At the BEEF-vdW level, BaSr3Zn2 (P4mm, tetragonal) shows an electronic DOS in a window of about ±0.2 eV centered on the Fermi energy of 0.872 states/eV per atom.
According to r2SCAN, a neutral Se vacancy (site 3 of 6) in Rb2Se5Si2 (C2/c, monoclinic) (36-atom supercell) has an average outward breathing displacement of the defect's nearest neighbours of -0.407 Å and a largest displacement magnitude among host-lattice atoms of 1.105 Å.
According to r2SCAN, the (11-20) surface of BaTaRhO6 (P312) (5.3 Å film) has an ionisation energy of 6.09 eV.
At the HSE06 level, the (10-10) surface of Ni2Zn2Ge (P-3m1) (10.2 Å film) shows a calculated E_gap of 0.00 eV.
At the LDA level, MgCd2HgS4 (Pm) shows a calculated largest eigenvalue gap in the neighborhood of the Fermi level of 0.896 eV and a calculated occupied-unoccupied gap of 0.896 eV.
According to LDA, Ag2CrF8Ga (Cmmm, orthorhombic) has a calculated E_gap of 0.97 eV.
According to PBEsol, MgSe2Sr (R-3m, rhombohedral) has a directionally averaged hole effective mass (harmonic mean) of 0.353 m₀, a Hill-averaged shear modulus GH of 30.32 GPa, an isotropic Young's modulus in the Voigt–Reuss–Hill (VRH) scheme of 76.56 GPa, a C11 of 89.74 GPa and a C12 of 35.05 GPa.
At the PBEsol level, a neutral Sr vacancy in HfLa2O6Sr (R3, rhombohedral) (40-atom supercell) shows a net spin magnetization integrated over the cell of 2 μB and a largest local spin magnetic moment μ_spin of 0.193 μB.
At the MACE-MPA-0+D3(BJ) (machine-learned potential) level, a sheet of BrGaS (Pmn21, orthorhombic) (1L) shows a cleavage energy Ecl of 0.27 J/m².
According to r2SCAN, the (010) surface plane of HgTe4Zn3 (Cm, monoclinic) (10.9 Å thick) has an electron affinity χ of 3.72 eV.
According to r²SCAN+SOC, vanadium at the Zr position (site 3 of 3) in C5TaWZr3 (R3m, rhombohedral) (substituted fraction x = 1/12) (remark: doubtful: it includes the strain energy of another functional's geometry) has a ΔE_sub of 1.34 eV.
According to vdW-DF3-opt2, the (100) surface plane of gallium antimonide (GaSb) (I-4m2, tetragonal) (5.5 Å thick) has a calculated E_gap of 0.00 eV. In experiments on bulk GaSb (cubic, F-43m), the band gap is 0.72 eV (300 K).
According to optB88-vdW, neutral antisite Pt on the Hf sublattice (next to 6 S) in Hf2PtS4Se2 (P3m1, trigonal) (36-atom cell, chemical potentials of the pure elements) (remark: doubtful: it includes the strain energy of another functional's geometry) has an energy of formation of 4.77 eV.
According to PBEsol, the (001) surface of AuCuIn (I4/mmm) (20.4 Å film) (remark: doubtful) has an electronic DOS in a window of about ±0.2 eV centered on the Fermi energy of 0.329 states/eV per atom.
According to HSE06, Zr4Rh4Sb3As (P-43m) has a ρ of 8.429 g/cm³, an average nearest-neighbor distance of 2.678 Å, a lattice parameter a of 6.212 Å, a mean separation ⟨d⟩ between antimony and its 4 closest neighbors of 2.702 Å and a mean separation ⟨d⟩ between arsenic and its 4 closest neighbors of 2.655 Å.
At the LDA level, GePd2Si3Ti4 (Amm2, orthorhombic) shows an atomic volume of 14.4 Å3/atom.